At the ωB97X-D3(BJ) level, gaseous B(SiCl3)Cl2⁺ (doublet, cation of: dichloro(trichlorosilyl)borane) shows a zero-point vibrational energy of 0.337 eV, a lowest harmonic frequency of 13 cm-1 and a harmonic wavenumber of the highest-frequency mode of 1211 cm-1.

According to r²SCAN on HSE06 geometries, C on Si's site next to N on O's site in α-quartz SiO2 in P3221 (charge 0, spin 1/2, about C1 symmetry, nucleus: O with 1 C at 1.39 Å and 1 Si at 1.64 Å, 2.26 Å from the atom with the most spin) has an electric quadrupole interaction constant eQV_zz/h of O-17 of -10.0 MHz and a net spin within the atom's Voronoi cell of 0.060 electrons.

At the ωB97M-V//ωB97X-D3(BJ) level, gaseous C6F6 (name: hexafluorobenzene) shows an energy change of the cation on relaxation from the neutral geometry of -0.36 eV.

According to HSE06 on r²SCAN geometries, an O atom (bonded to 1 Ga and 3 Zn; 3.28 Å from the defect) at an O vacancy (charge +2; the missing O was bonded to 2 In, 1 Ga and 1 Zn; nearest metals In at 1.9 Å, Zn at 2.0 Å, Ga at 2.4 Å, In at 2.6 Å and Zn at 3.2 Å) in amorphous 1:1:4 indium-gallium-zinc oxide (remark: such values missed their lab check; a learned potential made the glass; the sign means little, as η is near 1) has a ¹⁷O C_Q of 3.52 MHz.

According to r2SCAN, a Ga atom (bonded to 4 O; to 5 O without the defect; 3.07 Å from the defect) at interstitial H (charge -1; as H on metal; nearest metals In at 1.7 Å, In at 2.1 Å, Zn at 2.9 Å, Ga at 3.0 Å and In at 3.1 Å) in amorphous 4:2:3 indium-gallium-zinc oxide (remark: such values missed their lab check; a learned potential made the glass; usually not the lowest form at this charge) has a ⁷¹Ga C_Q of -19.0 MHz and an asymmetry ηQ of the quadrupole coupling tensor of 0.47.

According to r²SCAN-D4//ωB97X-D3(BJ), gaseous In(dmae) (name: (2-dimethylaminoethoxo)indium) (remark: not checked against measurements) has a vertical ionization energy of 7.51 eV and an AIE of 7.39 eV.

According to r2SCAN, a Ga atom (bonded to 4 O; 3.26 Å from the defect) at interstitial H (charge -1; as H on metal; nearest metals Zn at 1.7 Å, In at 1.9 Å, Zn at 3.2 Å, Ga at 3.3 Å and Ga at 3.3 Å) in amorphous In-Ga-Zn oxide (In:Ga:Zn = 1:1:2) (remark: such values missed their lab check; a learned potential made the glass; usually not the lowest form at this charge; the sign means little, as η is near 1) has a ⁷¹Ga C_Q of 14.0 MHz and an asymmetry ηQ of the quadrupole coupling tensor of 0.96.

At the PBEsol ΔSCF on r²SCAN+rVV10 geometries level, a B atom (in BCl2; bonded to 2 Cl, and to O of the surface) of reacted BCl3 (split into BCl2 (on Mo and O) and Cl (on Mo)) on 0.5 ML O(3-fold hollow)/Mo(110)-(2×1) (coverage 0.89 per nm²) (remark: its lab check passed, but had no case like this; other products may be lower) shows an EB(B 1s) (EF = 0, calibrated to one experimental line) of 191.98 eV.

At the r2SCAN level, interstitial C in Ni3Si in Pm-3m shows a relaxation volume in a 216-site supercell of 10.0 Å^3, a separation between the defect atom and its nearest Ni neighbour of 1.80 angstrom and a Bader charge on the C point-defect atom of -0.83 e.

At the r2SCAN level, the Al-Cl complex formed by replacing two Cu atoms with one Al and one Cl in Cu in Fm-3m (108-site supercell) shows a pair separation r(Al–Cl) for the most stable structure identified of 5.10 angstrom.

At the harmonic transition-state theory on optB88-vdW//rev-vdW-DF2 level, on Rh(211), the step Rh(cyclo-CCHCHCHCH)(CO)₂(a) → Rh(CO)₂(a) + cyclo-CCHCHCHCH(a) (remark: the same calculation in rev-vdW-DF2 missed its lab check on barriers; the saddle has no imaginary mode on a rigid slab; the barrier may be too low, as DFT didn't follow the whole path) shows a log₁₀ of the forward rate constant kf (s⁻¹) at 200 °C of 4.5, a log₁₀ of the forward rate constant kf (s⁻¹) at 300 °C of 5.9, a log₁₀ of the forward rate constant kf (s⁻¹) at 400 °C of 7.0 and a lg(k_rev/s⁻¹) at 300 °C, site-normalised, unit coverages of 5.2.

According to r2SCAN, a C dangling bond (backed by three Si, a C adatom over a second-layer C) with added H near the interface of SiO2 on the polar faces of 4H-SiC (model 2) (0.4 Å into the amorphous SiO2 from interface 1, the Si face, (0001), of 4H-SiC against SiO2) (remark: one site in one model; a lower structure may be missing; the defect moves or rebonds away from this site; the same calculation in HSE06 missed its lab check) has a H binding energy at fixed charge state q = +1 (free-atom reference, positive = bound) of 2.16 eV and an energy required to remove the bound H as a free atom when the Fermi level lies at the 4H-SiC valence band maximum (VBM) of 3.17 eV.

According to transition-state theory on optB88-vdW//r²SCAN+rVV10, the reaction Ru(tmm)(CO)3 → Ru(tmm)(CO)2* + CO* (Ru(tmm)(CO)3 = tricarbonyl(trimethylenemethane)ruthenium) at a full inhibitor layer of 2,2,6,6-tetramethyl-3,5-heptanedione (enol) (bound by Hthd → C11H19O2* + ½ H2; 1.9 per nm²), less one molecule per cell, on Ru(0001) (clean surface) (1.57 nm² cell, gas at 10 Pa) (remark: not checked against measurements; the inhibitors move aside, over an unknown barrier; with estimated vibrations) has a log10 of the site-normalized net reaction rate in s⁻¹ at 150 °C, with competing channels neglected of 4.2, a log10 of the site-normalized net reaction rate in s⁻¹ at 250 °C, with competing channels neglected of 4.2 and a log10 of the site-normalized net reaction rate in s⁻¹ at 350 °C, with competing channels neglected of 4.1.

According to rev-vdW-DF2//r²SCAN+rVV10, the reaction Si-H* + MoOCl4 → Si-(MoOCl4·H)* on dimerized Si(100)-(2×1) surface saturated with one H atom per dimer atom (1.18 nm² cell) (remark: r2SCAN+rVV10 missed its lab check on barriers; its electronic state is in doubt) has a transition-state energy relative to the separated reactants of -0.01 eV.

According to r²SCAN+rVV10, the band of the wag of NH2 bonded to Hf and Si (the 2nd highest in wavenumber of 3 such; one mode per cell) at the reacting site before the step N-HfCl3* + NH3 → N-HfCl2(NH2)* + HCl (earlier: HfCl4 binds at N-H and loses Cl as HCl) on (0001) surface of β-Si₃N₄ bearing 6.0 NH₂ and 6.0 NH per square nanometer (1.5 nm² cell) (remark: not checked against measurements) has an infrared intensity per cell for polarization perpendicular to the surface of 33 km/mol.

At the LDA level, polar orthorhombic ZrO₂ with Ti substituting for 6.25% of the cations ((111) film at -1% biaxial strain, one quasi-random Zr30Ti2O64 cell, uniform polarization reversal with oxygen crossing the cation planes, through Pbcm) (remark: not checked against measurements) shows a polarization reversal barrier of 111.2 meV per formula unit, a ΔE(reversed − initial), same dopant site occupancy of -1.5 meV per formula unit and a Ps along c (ΔP/2) of 65.2 μC/cm².

According to r2SCAN, an O atom (bonded to 2 In and 2 Zn; 2.70 Å from the defect) at an O vacancy holding one H (charge +1; as H on metal; the missing O was bonded to 3 In; nearest metals In at 2.1 Å, In at 2.1 Å, In at 2.6 Å, In at 3.3 Å and Zn at 3.5 Å) in amorphous 2:1:2 indium-gallium-zinc oxide (remark: such values missed their lab check; a learned potential made the glass) has a ¹⁷O C_Q of -1.73 MHz and an asymmetry ηQ of the quadrupole coupling tensor of 0.85.

At the r²SCAN+rVV10 level, the tetragonal P42/nmc phase of Hf₀.₅Zr₀.₅O₂ with W substituting on 6.25% of the cation sublattice, charge-balanced by vacancies on 3.12% of the cation sites (stress-free, one quasi-random Zr15Hf14W2O64 cell) (remark: the tetragonal cell is distorted, and is tetragonal only on average) shows an effective coordination number of tungsten of 5.0, a mean bond distance of W to its bonded neighbours of 1.868 angstrom, an effective coordination number of hafnium of 6.6, a mean bond distance of Hf to its bonded neighbours of 2.129 angstrom, an effective coordination number of zirconium of 6.5 and a mean bond distance of Zr to its bonded neighbours of 2.138 angstrom.

According to r2SCAN, La on Mo's site in a stack of amorphous Al2O3 between Mo(110) electrodes (0.8 Å from the electrode's outer plane at interface 1, at a site bonded to 3 Al + 10 Mo, 8.9×10¹³ per cm²) (remark: one site in one model) has a minimum bond length at the La atom (La–Mo bond) of 2.77 angstrom and a qB(La), the net Bader charge of 0.90 e.

At the PBE0-D3(BJ)/SMD//B3LYP-D4 with no outer waters level, the aqueous conversion of [Cu(CH5N)(H2O)5]²⁺ (octahedral, doublet, ligand bound by 1 amine N) to [Cu(CH5N)(H2O)4]²⁺ (square pyramidal, doublet, ligand bound by 1 amine N) (balanced by liquid water; ligand, in any protonation state: methylamine) (remark: not checked against measurements) shows a standard Gibbs energy difference (products − reactants) at 25 °C of 1.6 kJ mol⁻¹.

According to HSE06 on r²SCAN+rVV10 geometries, polar orthorhombic (Pca21) ZrO2 with Ge on 6.25% of the cation sites ((001) film at +2% biaxial strain, one quasi-random Zr30Ge2O64 cell, uniform polarization reversal with the polar and spacer layers swapping roles) has a calculated energy band gap (at the transition state) of 5.52 eV.

According to optB88-vdW//rev-vdW-DF2, the reaction cyclo[C(CH3)(SiCl)CHCHCHCH]* → (MeCp)* + SiCl* on Si-terminated PtSi(011) (axes b < a < c) (remark: the same calculation in rev-vdW-DF2 missed its lab check; the surface itself rearranges; no saddle, as the path falls straight to the products) has a peak energy of the proposed reaction pathway with respect to the adsorbed reactant of 0.70 eV.

At the harmonic transition-state theory on RPBE//rev-vdW-DF2 level, the formation of Al(CH₃)* and CH₃CH(CH₃)O* from Al(CH₃CH(CH₃)O)(CH₃)* on the Al₃Ti(110) surface terminated by aluminum (remark: the saddle has no imaginary mode on a rigid slab) shows a log₁₀ of the forward rate constant kf (s⁻¹) at 200 °C of 6.2, a log₁₀ of the forward rate constant kf (s⁻¹) at 300 °C of 7.3, a log₁₀ of the forward rate constant kf (s⁻¹) at 400 °C of 8.0 and a lg(k_rev/s⁻¹) at 300 °C, site-normalised, unit coverages of 9.3.

At the a collision-limit estimate on r²SCAN-D4//PBE0-D3(BJ) level, the gas-phase reaction TaCl4(OEt) → TaCl4 + OEt (remark: not checked against measurements) shows a maximum possible log10 k∞ at 200 °C, k∞ in s⁻¹ of -22.5, a maximum possible log10 k∞ at 300 °C, k∞ in s⁻¹ of -15.1 and a maximum possible log10 k∞ at 400 °C, k∞ in s⁻¹ of -10.0.